* amorphous oxide with a metal composition of In:Ga:Zn = 5:1:6, Zn atom (bonded to 3 O and 1 H; to 4 O without the defect; 1.65 Å from the defect) at an O vacancy holding one H (charge -1; as H on metal; the missing O was bonded to 1 In and 2 Zn; nearest metals Zn at 1.9 Å, Zn at 2.0 Å, In at 2.4 Å, In at 2.7 Å and Zn at 2.8 Å): r²SCAN (remark: such values missed their lab check; a learned potential made the glass; metals trap two of the electrons, and in HSE06 such forms are almost never as stable as charge +1) C_Q(⁶⁷Zn) -11.1 MHz, EFG asymmetry parameter η 0.49
* amorphous HfO2 on amorphous SiO2, O atom (bonded to 1 Si at 1.59 Å and 1 Hf at 2.02 Å with an angle of 160°; 5.0 Å from the defect's centre; 0.2 Å into the amorphous SiO2 from the interface) at interstitial O (charge -2; 1.4 Å into the amorphous SiO2 from the interface) in a stack: HSE (remark: one small model of the interface; includes a wider rearrangement of the stack; a lower structure may be missing) net charge on O from ground-state IAO population analysis -0.89 e